Calculated properties

compound	symmetry	method	atomic volume [Å^3/atom]
K2Li2PbO4	C2/m, no. 12	LDA	13